BeCdGe2P4 [I-4] | HSE06 (remark: doubtful: it includes the strain energy of another functional's geometry) | ΔE_mix vs. I-42d CdGeP2 and I-42d BeGeP2: 47.07 meV/atom